Computed values

[MGGAC] LaFe₂Ga (P6₃/mmc): net magnetic moment μ = 0.95 μB per atom
[DFT-r2SCAN] Sc₃CoGa₃Ge₂ (P6̄2m): mean density of states in a window of roughly ±0.2 eV centred on EF = 0.277 states/eV per atom
[DFT-r2SCAN] Ag₂ZnSnS₄ (C2) (remark: doubtful: it includes the strain energy of another functional's geometry): energy difference ΔE with respect to the I4̄2m ordered configuration = -20.36 meV per atom
[HISS] SrCaPt₆Ga₄ (P6/mmm): calculated Eg = 0.00 eV
[RPA@r²SCAN] SbBPAs (R3m): formation energy = -0.02 eV atom⁻¹
[HISS+SOC] ZrAuGa (P63/mmc): mean density of states in a window of roughly ±0.2 eV centred on EF = 0.560 states/eV per atom
[DFT-HSE06] pyrochlore Y₂Mo₂O₇, +2% biaxial strain parallel to (001), zero out-of-plane strain: largest local magnetic moment (spin contribution) = 1.812 Bohr magnetons
[r²SCAN+rVV10] ZnBi₂Se₄ (R3m): orientationally averaged effective hole mass (harmonic average) = 1.149 m0
[optB88-vdW] ScCu₃O₆ (Cmmm) (remark: doubtful: it includes the strain energy of another functional's geometry): formation energy = -1.41 eV atom⁻¹
[DFT-r2SCAN] AgCu₈ (P3̄1m): volume = 12.2 A^3/atom
[vdW-DF-C09] KAgCl₃ (R3̄c), initial structure: R3̄c: mean density of states in a window of roughly ±0.2 eV centred on EF = 0.300 states/eV per atom
[HISS] Pt₂NiAgCo₈ (P2/m), -1% axial strain in the [010] direction: net magnetic moment μ = 1.49 μB per atom
[GFN1-xTB (tight binding)] TiNb₂MoS₈ (Imm2), cell parameters taken from ZrNb₂MoS₈: mean density of states in a window of roughly ±0.4 eV centred on EF = 0.879 states/eV per atom
[DFT-PBEsol] NbAl₂Co (I4/mmm), treated as non-magnetic: a-axis length = 3.799 Å, length of lattice vector c = 7.908 Å, ρ = 5.989 g/cm3, average nearest-neighbor distance ⟨dNN⟩ = 2.686 Å
[DFT-PBEsol] HfZr₅C₆ (C2/m): volume = 12.7 A^3/atom
[DFT-r2SCAN] Fe₂CoNi₉ (P4/mmm): mean density of states in a window of roughly ±0.4 eV centred on EF = 0.783 states/eV per atom, spin polarization around the Fermi energy = -65.04 %, largest local magnetic moment (spin contribution) = 3.117 Bohr magnetons
[DFT-PBEsol] Ga₂Al₄N₃P₃ (P3m1) (remark: without LO-TO splitting): maximum zone-center phonon frequency (no LO-TO splitting) = 735 cm^-1
[PBE0] Li₂ZnGeTe₄ (I4̄2m): calculated minimum direct band gap = 1.986 eV
[LC-ωPBE] C₅H₆N₂O₄ (P1̄), at 6 gigapascals: calculated Eg = 10.24 eV
[DFT-PBEsol] SrPdNi4 (P-6m2): volume = 14.8 A^3/atom
[HSEsol] CaK₂I₄ (C2/m), cell parameters taken from CaTl₂I₄: calculated Eg = 4.51 eV
[DFT-HSE06] CdZrO₃ (Pnma): calculated Eg = 4.11 eV
[DFT-HSE06] wolframite-type InTaO₄, biaxial ε∥ = -1%, (010) plane: threshold energy for strong absorption (10 per micrometer) = 5.774 eV, power reflection coefficient at 589 nm = 12.13 %, real refractive index (589 nm) = 2.069, 589 nm extinction coefficient = 0.000, real refractive index (193 nm) = 3.104, 193 nm extinction coefficient = 0.638
[GLLB-SC] Mg₂Pb₂SSe₃ (P3m1): calculated minimum direct band gap = 2.979 eV
[DFT-PBEsol] Ni₂AgPb (Fm3̄m): formation energy = 0.16 eV atom⁻¹
[DFT-r2SCAN] Hf₂CoSi₂ (C2/m), biaxial ε∥ = +1.5%, (001) plane: calculated Eg = 0.00 eV
[MS1] NbAuIn (P63/mmc), on the lattice of NbAuAl: mean density of states in a window of roughly ±0.2 eV centred on EF = 0.649 states/eV per atom
[DFT (LDA)] Na3Ga (P4/mmm): formation energy = 0.05 eV atom⁻¹
[DSH] KLi₂IrH₆ (P3̄m1): calculated Eg = 5.25 eV
[DFT (LDA)] 3R-NbS₂, +3% strain along [112̄0], no Poisson relaxation (remark: doubtful: the average over energy may be far from the value at the Fermi level itself, and can even change the other way): mean density of states in a window of roughly ±0.2 eV centred on EF = 0.927 states/eV per atom
[DFT (LDA)] Pb₅Se₂S₂Te (Immm) (remark: doubtful: the gap is so narrow that the bands may be inverted): orientationally averaged effective hole mass (harmonic average) = 0.111 m0
[DFT-PBEsol] In₃AlP₂Sb₂ (Cm): formation energy = -0.13 eV atom⁻¹